Computed values

| Formula | Space group | Functional | Lattice constant a [Å] | Lattice constant c [Å] | Density [g/cm³] | Mean distance to the nearest neighbour [Å] | Mean distance from Ti to its 16 nearest neighbours [Å] |
|---|---|---|---|---|---|---|---|
| Ti3Re8Al | P3m1 | r2SCAN meta-GGA | 5.148 | 8.375 | 14.34 | 2.661 | 3.045 |